DFT results

At the LAK on r2SCAN geometries level, 4H-SiC (P63mc) with In on 0.781% of the C sites (3.8×10²⁰ cm⁻³) (periodic array of neutral dopants, site beside 4 Si (hexagonal), at the undoped r2SCAN lattice, site symmetry 3m, no spin-orbit coupling) (remark: not checked against measurements; another form is close in energy, and other methods may prefer it) shows a magnetic moment per dopant atom of 1 μB, a local magnetization on In of 0.30 μB and a magnetic moment on the ligands of In of 0.18 μB. At the DFT (r2SCAN) level, 3.0×10²¹ cm⁻³ Be-doped SiC (polytype 4H, P63mc, C-site dopant fraction 6.25%) (periodic array of neutral dopants, site beside 4 Si (quasi-cubic), at the undoped r2SCAN lattice, site symmetry 3m) (remark: not checked against measurements; another form is close in energy, and other methods may prefer it; the moment in the relaxation may come from a coarse k-mesh) shows a magnetic moment per dopant atom of 0.63 μB. At the LAK on r2SCAN geometries level, R3m-phase InGaZnO4 doped on the Ga site at Pb/(Pb + Ga) = 25 at.% (3.1×10²¹ Pb atoms/cm³) (non-SOC calculation, crystal with distinct Ga and Zn layers, ordered array of charge-neutral dopants, undoped lattice constants from r2SCAN) (remark: not checked against measurements; its carriers are neither clearly free nor bound) shows a magnetic moment per dopant atom of 0.73 μB, a local magnetization on Pb of 0.23 μB and a magnetic moment on the ligands of Pb of 0.43 μB. According to TASK on r2SCAN geometries, Cd-substituted 3C-SiC (F-43m) at a doping level of 3.0×10²¹ atoms/cm³ (6.25% of Si lattice positions) (neutral dopants in a periodic supercell, undoped r2SCAN lattice parameters, without SOC) (remark: not checked against measurements; its carriers are neither clearly free nor bound) has a magnetic moment per dopant atom of 2 μB, a local magnetization on Cd of 0.20 μB and a magnetic moment on the ligands of Cd of 0.75 μB.